Calculated properties

[LAK on r2SCAN geometries] a-InGaZnO₄ model prepared by cooling at 3 K/ps, O atom (bonded to 1 In, 1 Ga and 2 Zn; 3.06 Å from the defect) at interstitial H (charge +1; as a hydroxyl; nearest metals Ga at 2.5 Å, Zn at 2.7 Å, Zn at 2.7 Å, In at 2.8 Å and Zn at 2.8 Å) (remark: such values missed their lab check; a learned potential made the glass): quadrupole coupling C_Q of ¹⁷O = -2.81 MHz